{"compound": "trigonal ZrNbC₂", "space_group": "#164", "method": "PET-OMat-S (machine-learned potential)", "bulk modulus B0 [GPa]": 247}